Simulation summary

compound	symmetry	theory	minimum spin-conserving direct band gap (HSE06+G0W0) [eV]	spin splitting of the conduction band edge (HSE06+G0W0) [eV]	QP energy gap Eg from HSE06-based G0W0 [eV]	valence band edge spin splitting (HSE06+G0W0) [eV]
orthorhombic NiTeO3	Pnma	G0W0 from HSE06	4.84	0.00	4.84	0.00